baddeleyite (zirconium dioxide), Cl–Ta complex (Cl_O–Ta_Zr), charge 0, spin 1, on the O site with 3 Zr at a mean 2.09 Å, about C1 symmetry by HSE06 → total spin population on the Cl atoms 0.06 electrons, total spin population on the O atoms 0.49 electrons, total spin population on the Ta atoms 1.21 electrons, total spin population on the Zr atoms 0.25 electrons